Calculated properties

With HSEsol, we obtain for cubic MnAl12 (Im-3) (at 20 GPa) a theoretical band gap of 0.00 eV.

Calculations on Sc2S (P63mc) (at 3 GPa) with DFT-r2SCAN yield a theoretical band gap of 0.00 eV.

Calculations on K4Pt2Te3Se (Cm) (-0.8% biaxial strain in the (100) plane) with DFT-HSE06 yield a theoretical band gap of 1.68 eV.

With PBE0, we obtain for stannite Cu2HgSnTe4 a theoretical band gap of 0.92 eV.